Crystal	System	Theory	Remark	Principal ¹⁹⁵Pt hyperfine value (smallest in size) [MHz]	Principal ¹⁹⁵Pt hyperfine value (middle in size) [MHz]	Principal ¹⁹⁵Pt hyperfine value (largest in size) [MHz]	Core-polarization part of the isotropic ¹⁹⁵Pt hyperfine coupling [MHz]
silicon (Si)	pair made of a substitutional platinum dopant and a substitutional indium dopant, charge 0, spin 1/2, about Cs symmetry, nucleus: Pt with 3 Si at 2.32 to 2.34 Å and 1 In at 2.63 Å, part of the defect, 2.34 Å from the atom with the most spin	HSE06	transition-metal guests' couplings missed their lab check; much of the isotropic part may be the PAW potential's error; the orbital term is left out, and may be large	233	-539	-602	-73.2